First-principles data

At the PET-OMAD-S (machine-learned potential) level, Mg₂SiGePAs₃ (space group P1, No. 1) shows an energy of mixing from Mg2Si2PAs3 and Mg2Ge2PAs3 in the C2 structure of -0.073 meV/atom.

According to B1WC, Mg₄Si₃GeP₂As₆ (space group P1, No. 1) (remark: doubtful: it includes the strain energy of another functional's geometry) has an energy of mixing from Mg2Si2PAs3 and Mg2Ge2PAs3 in the C2 structure of 0.135 meV/atom.